Calculations on monoclinic Bi₂IInS₄ (C2/m) with HSE06 yield a calculated direct gap E_g,dir of 2.349 eV.